{"formula": "La3Fe", "sg": "Pnma, No. 62", "case": "double counting: fixed, bands: r2scan, kelvin: 600, wavelength: 5000", "xc": "r2SCAN+DMFT at 600 K with a fixed double counting, paramagnetic, from the conductivity under 0.5 eV", "DMFT plasma energy from the partial conductivity sum rule with a cutoff of 0.5 eV [eV]": 3.58}
{"formula": "Fe2Ir", "sg": "Cmcm, No. 63", "xc": "r2SCAN+DMFT at 600 K with a fixed double counting, paramagnetic, from the conductivity under 0.5 eV", "DMFT plasma energy from the partial conductivity sum rule with a cutoff of 0.5 eV [eV]": 5.43}
{"formula": "Er2Fe3Ga", "sg": "R-3m", "xc": "r2SCAN+DMFT at 600 K with a fixed double counting, paramagnetic, from the conductivity under 0.5 eV", "DMFT plasma energy from the partial conductivity sum rule with a cutoff of 0.5 eV [eV]": 4.24}
{"formula": "D019 Mn3Ge", "case": "j: 1.0, double counting: fixed, bands: r2scan, kelvin: 600, wavelength: 5000", "xc": "r2SCAN+DMFT at 600 K with J = 1 eV and a fixed double counting, paramagnetic, from the conductivity under 0.5 eV", "DMFT plasma energy from the partial conductivity sum rule with a cutoff of 0.5 eV [eV]": 3.42}
{"formula": "Mn2Co3Si", "sg": "Cmmm", "xc": "r2SCAN+DMFT at 600 K with a fixed double counting, paramagnetic, from the conductivity under 0.5 eV", "DMFT plasma energy from the partial conductivity sum rule with a cutoff of 0.5 eV [eV]": 3.39}
{"formula": "L12 FeNi3", "case": "double counting: fixed, bands: pbesol, kelvin: 600, wavelength: 5000", "xc": "PBEsol+DMFT at 600 K with a fixed double counting, paramagnetic, from the conductivity under 0.5 eV", "DMFT plasma energy from the partial conductivity sum rule with a cutoff of 0.5 eV [eV]": 5.09}
{"formula": "HfTiN", "sg": "Pmn21, No. 31", "case": "double counting: following, bands: r2scan, kelvin: 600, wavelength: 633", "xc": "r2SCAN+DMFT at 600 K with no U on the anions, paramagnetic, from the conductivity under 0.5 eV", "DMFT plasma energy from the partial conductivity sum rule with a cutoff of 0.5 eV [eV]": 3.91}
{"formula": "Ti3GeN2", "sg": "P63/mmc, No. 194", "xc": "r2SCAN+DMFT at 600 K with no U on the anions, paramagnetic, from the conductivity under 0.5 eV", "DMFT plasma energy from the partial conductivity sum rule with a cutoff of 0.5 eV [eV]": 4.52}
{"formula": "YRu2O6", "sg": "P-31m, No. 162", "xc": "r2SCAN+DMFT at 600 K with no U on the anions, paramagnetic, from the conductivity under 0.5 eV", "remark": "as a metal, which may be false", "DMFT plasma energy from the partial conductivity sum rule with a cutoff of 0.5 eV [eV]": 2.45}
{"formula": "Mn3Fe5", "sg": "Cmmm, No. 65", "xc": "r2SCAN+DMFT at 600 K with a fixed double counting, paramagnetic, from the conductivity under 0.5 eV", "DMFT plasma energy from the partial conductivity sum rule with a cutoff of 0.5 eV [eV]": 5.15}
{"formula": "Tb2Fe3Si5", "sg": "P4/mnc", "xc": "r2SCAN+DMFT at 600 K with a fixed double counting, paramagnetic, from the conductivity under 0.5 eV", "DMFT plasma energy from the partial conductivity sum rule with a cutoff of 0.5 eV [eV]": 2.44}
{"formula": "Fe4Ni15Ge", "sg": "P4/mmm, No. 123", "xc": "r2SCAN+DMFT at 600 K with a fixed double counting, paramagnetic, from the conductivity under 0.5 eV", "DMFT plasma energy from the partial conductivity sum rule with a cutoff of 0.5 eV [eV]": 4.88}
{"formula": "Mn5As4", "sg": "Cmc21", "xc": "r2SCAN+DMFT at 600 K with no U on the anions and a fixed double counting, paramagnetic, from the conductivity under 0.5 eV", "DMFT plasma energy from the partial conductivity sum rule with a cutoff of 0.5 eV [eV]": 3.13}
{"formula": "TiTaN", "sg": "P4/nmm, No. 129", "case": "double counting: following, bands: r2scan, kelvin: 600, wavelength: 5000", "xc": "r2SCAN+DMFT at 600 K with no U on the anions, paramagnetic, from the conductivity under 0.5 eV", "DMFT plasma energy from the partial conductivity sum rule with a cutoff of 0.5 eV [eV]": 4.49}
{"formula": "FeCo6", "sg": "R-3, No. 148", "case": "double counting: fixed, bands: r2scan, kelvin: 600, wavelength: 5000", "xc": "r2SCAN+DMFT at 600 K with a fixed double counting, paramagnetic, from the conductivity under 0.5 eV", "DMFT plasma energy from the partial conductivity sum rule with a cutoff of 0.5 eV [eV]": 6.70}
{"formula": "Fe3Al2Ge", "sg": "P-3m1, No. 164", "case": "j: 1.2, double counting: fixed, bands: r2scan, kelvin: 600, wavelength: 5000", "xc": "r2SCAN+DMFT at 600 K with J = 1.2 eV and a fixed double counting, paramagnetic, from the conductivity under 0.5 eV", "DMFT plasma energy from the partial conductivity sum rule with a cutoff of 0.5 eV [eV]": 4.14}
{"formula": "Ti2Mn", "sg": "Fd-3m, No. 227", "case": "double counting: fixed, bands: r2scan, kelvin: 600, wavelength: 5000", "xc": "r2SCAN+DMFT at 600 K with a fixed double counting, paramagnetic, from the conductivity under 0.5 eV", "DMFT plasma energy from the partial conductivity sum rule with a cutoff of 0.5 eV [eV]": 3.58}
{"formula": "full-Heusler Co2MnSi", "case": "double counting: fixed, bands: r2scan, kelvin: 600, wavelength: 5000", "xc": "r2SCAN+DMFT at 600 K with a fixed double counting, paramagnetic, from the conductivity under 0.5 eV", "DMFT plasma energy from the partial conductivity sum rule with a cutoff of 0.5 eV [eV]": 3.29}
{"formula": "In3VO6", "sg": "Ia-3, No. 206", "case": "double counting: following, bands: r2scan, kelvin: 600, wavelength: 633", "xc": "r2SCAN+DMFT at 600 K with no U on the anions, paramagnetic, from the conductivity under 0.5 eV", "remark": "as a metal, which may be false", "DMFT plasma energy from the partial conductivity sum rule with a cutoff of 0.5 eV [eV]": 0.43}
{"formula": "ZrMnFe", "sg": "Amm2, No. 38", "xc": "r2SCAN+DMFT at 600 K with a fixed double counting, paramagnetic, from the conductivity under 0.5 eV", "DMFT plasma energy from the partial conductivity sum rule with a cutoff of 0.5 eV [eV]": 4.16}
{"formula": "Co2MnAl", "sg": "Fm-3m", "xc": "r2SCAN+DMFT at 600 K with a fixed double counting, paramagnetic, from the conductivity under 0.5 eV", "DMFT plasma energy from the partial conductivity sum rule with a cutoff of 0.5 eV [eV]": 3.11}
{"formula": "LaFeRhGe2", "sg": "I-4m2, No. 119", "xc": "r2SCAN+DMFT at 600 K with a fixed double counting, paramagnetic, from the conductivity under 0.5 eV", "DMFT plasma energy from the partial conductivity sum rule with a cutoff of 0.5 eV [eV]": 3.60}
{"formula": "Fe5Ir3", "sg": "Cmmm", "xc": "r2SCAN+DMFT at 600 K with a fixed double counting, paramagnetic, from the conductivity under 0.5 eV", "DMFT plasma energy from the partial conductivity sum rule with a cutoff of 0.5 eV [eV]": 5.44}
{"formula": "Mn3Co4Ge", "sg": "Im-3m", "case": "double counting: fixed, bands: r2scan, kelvin: 600, wavelength: 5000", "xc": "r2SCAN+DMFT at 600 K with a fixed double counting, paramagnetic, from the conductivity under 0.5 eV", "DMFT plasma energy from the partial conductivity sum rule with a cutoff of 0.5 eV [eV]": 3.77}
{"formula": "YFe2B2", "sg": "I4/mmm", "xc": "r2SCAN+DMFT at 600 K with a fixed double counting, paramagnetic, from the conductivity under 0.5 eV", "DMFT plasma energy from the partial conductivity sum rule with a cutoff of 0.5 eV [eV]": 4.02}
{"formula": "Ti4N5", "sg": "I4/m, No. 87", "xc": "r2SCAN+DMFT at 600 K with no U on the anions, paramagnetic, from the conductivity under 0.5 eV", "DMFT plasma energy from the partial conductivity sum rule with a cutoff of 0.5 eV [eV]": 3.56}
{"formula": "YCoCu", "sg": "Imma, No. 74", "case": "double counting: fixed, bands: r2scan, kelvin: 600, wavelength: 5000", "xc": "r2SCAN+DMFT at 600 K with a fixed double counting, paramagnetic, from the conductivity under 0.5 eV", "DMFT plasma energy from the partial conductivity sum rule with a cutoff of 0.5 eV [eV]": 4.29}